Simulation summary

dangling-bond C adatom (over second-layer C, Si3 backbonds) near SiO2/4H-SiC on the polar faces, 0.5 Å into the amorphous SiO2 from interface 1, the Si face, (0001), of 4H-SiC against SiO2, total charge 0, reaction: C• + HF → C-F + H; r²SCAN+rVV10 (remark: one path at one site in one model; an end point may not be fully relaxed; not checked against measurements); reaction energy from separated reactants to separated products 1.14 eV
Si DB (SiO2≡Si•) near the SiO2/strained Si0.75Ge0.25(110) interface (Si0.75Ge0.25 lattice-matched to Si), 1.4 Å into the amorphous SiO2 from interface 1, total charge 0, reaction: Si• + H2 → Si-H + H; HISS (remark: one path at one site in one model; the same calculation in HSE06 missed its lab check); reaction energy from separated reactants to separated products 0.64 eV
unsaturated bond on a Si atom bonded to three other Si atoms, close to the interface of SiO2 on Si(001), 0.7 Å into the Si from interface 2, total charge 0, reaction: Si• + H2 → Si-H + H; RPBE (remark: one path at one site in one model; an end point may not be fully relaxed; the same calculation in HSE06 missed its lab check); reaction energy from separated reactants to separated products 1.36 eV